DFT results

GaLaMg (P31m), Mg-site Li, substitution level 1/9
functional: r²SCAN
ΔE_sub: 0.17 eV